Simulation summary

Q: What does PBEsol give for GeTe [R3m] (polar rhombohedral structure, in hydrostatic tension)?
A: The σ_hyd (tensile, mean linear strain 8%) is 3.84 GPa.